First-principles data

r2SCAN+rVV10 predicts that the band of the rock of CH3 bonded to N (the 3rd highest in wavenumber of 3 such; 2 modes per cell) at the reacting site before the step O-Hf(C5H5)(NMe2)(OH)* + H2O → O-Hf(C5H5)(OH)2* + HNMe2 (earlier: HfCp(NMe2)3 binds at O-H and loses NMe2 as HNMe2, then H2O replaces the grafted group's NMe2 with OH, releasing HNMe2) on Q³ α-cristobalite SiO₂(101) surface (4.9 SiOH nm⁻²) (in-plane cell area of 1.6 nm²) has a weight of the assigned motion in the band of 78 %.
r2SCAN on r2SCAN+rVV10 geometries gives an N atom (bonded to 2 H and N, and to Zn of the surface; donating an H bond to O; one of 2 alike) of intact adsorbed N2H4 on hydroxylated (0001) surface of wurtzite ZnO with 5.6 bridging OH groups per nm² (at a coverage of 0.92/nm²) (remark: the slab has an unscreened polarization field; a bond of the surface opens) a Bader atomic charge q(N) in the electronic ground state of -0.88 e, a QTAIM charge of N in the presence of the core hole, including the hole's charge of -0.94 e, an adsorbate Bader electron gain in the core-hole state (overstates charge transfer) of 0.30 and a highest minus lowest initial-state N 1s core-level shift (CLS) among like atoms of 0.14 eV.
r2SCAN+rVV10 gives a Cl atom (in Cl4W; bonded to W, and to Ti of the surface; one of 4 alike) of reacted WCl5 (split into Cl4W (on Si and Ti) and Cl (on Ti)) on clean C54-TiSi₂(001) slab (at a coverage of 0.64/nm²) (remark: the thin slab distorts; the surface is metastable, as it has a lower form; other products may be lower) a Cl-W bond distance of 2.50 Å, a d(Cl–Ti_surf) of 2.87 Å and a vertical distance above the highest heavy atom of the adsorbate-free surface of 2.4 Å.
ωB97X-D3(BJ) predicts that gaseous Ir(NH2)2F4 has a μ of 0.01 D.
rev-vdW-DF2 gives an ordered monolayer of the carboxylic acid C13H10O2 (R-COOH → RCOO* + H*, R = biphenyl-4-yl, H* on a surface anion) on pristine m-ZrO₂(1̄11) (4.51 molecules/nm², 2 per cell) (remark: this kind of calculation missed its lab check; such changes were mostly too negative) a ΔΦ (vacuum level shift, no band bending) of -1.98 eV.
r2SCAN + harmonic transition-state theory predicts that a Si dangling bond (backed by three C) near the interface of SiO2 on 4H-SiC(1-100) (0.2 Å into the 4H-SiC from interface 1, total charge 0, reaction: Si• + HF → Si-F + H) (remark: one path at one site in one model; the released atom ends up bonded, not free; a higher saddle may be missing; only H's modes are counted, with one too many at the saddle; no tunnelling; not checked against measurements) has a kH/kD for the forward reaction at 125 °C of 1.1 and a kH/kD for the forward reaction at 400 °C of 1.1.
transition-state theory on rev-vdW-DF2//r2SCAN+rVV10 gives the reaction NH3 → NH2* + H* (dissociative adsorption) on bare β-Ga2O3(010) (1.37 nm² cell) (remark: r2SCAN+rVV10 missed its lab check on barriers) a log10 k_ads→TS (k in s⁻¹) at 100 °C of 3.1, a log10 k_ads→TS (k in s⁻¹) at 200 °C of 5.1, a log10 k_ads→TS (k in s⁻¹) at 300 °C of 6.4 and a log10 k_ads→TS (k in s⁻¹) at 400 °C of 7.3.
LAK on r2SCAN geometries gives a Zn atom (bonded to 5 O; 2.22 Å from the defect) at an O vacancy with one H 4.3 Å away (charge +1; as H on metal; the missing O was bonded to 3 Ga and 1 Zn; the metals nearest to the vacant site are Ga at 2.1 Å, Zn at 2.2 Å, Ga at 2.4 Å, Ga at 2.5 Å and Ga at 3.1 Å) in a-InGaZnO₄ at a low density of 5.53 g/cm³ (remark: such values missed their lab check; a learned potential made the glass; the structure isn't a minimum in HSE06) a C_Q(⁶⁷Zn) of 24.7 MHz.
optB88-vdW//rev-vdW-DF2 gives the surface step MoF₅* + H* → MoF₄* + HF* on the Si-terminated (112) surface of tetragonal MoSi₂ with 7.3 pre-adsorbed H per nm² (in-plane cell area 1.24 nm²) (remark: the same calculation in rev-vdW-DF2 missed its lab check on clean surfaces' barriers; the surface itself rearranges; the layer rearranges into a higher form than its reference, and a lower one may exist; the path may rise further; only an estimate, as no saddle converged; further bonds break past the saddle) a barrier height from the separately adsorbed reactants of 1.91 eV.
harmonic transition-state theory on RPBE//rev-vdW-DF2 gives the reaction Ru(EtCp)2* + O* → Ru(cyclo[C(CH2CH2)CHCHCHCH])(EtCp)* + OH* on Ru(10-11) (remark: an adsorbate's ring lies on the surface, and has nearly left its metal) a log10 of the reverse reaction rate per site in s⁻¹ at unit coverages and 300 °C of -11.2.
PBEsol gives the band of the bend of OH bonded to two Hf (the lower in wavenumber of 2 such; 2 modes per cell) at the reacting site before the step O-H* + SiCl4 → O-SiCl3* + HCl on HfO₂(1̄11) (monoclinic, hydroxylated, terminal OH 2.3/nm², bridging OH 2.3/nm²) (in-plane cell area of 1.3 nm²) (remark: such values missed their lab check in r2SCAN+rVV10) an intensity-weighted average harmonic wavenumber of 1015 cm-1.
r2SCAN on r2SCAN+rVV10 geometries gives an unsupported 6-cation-layer ZrO₂ (101) slab cleaved from the tetragonal P42/nmc phase (indexed using lattice constants 3.6 × 3.6 × 5.2 Å, uncoated, 1 V_O and 1 Zr-site Be per lateral cell of 45 Å², dopants confined to the second cation plane from the top) (remark: the same calculation in r2SCAN+rVV10 missed its lab check; the doped film is only metastable; the doped film is only metastable with the dopants in the middle) an E(Be at site) − E(Be at mid-film), negative if favorable of -0.885 eV per Be.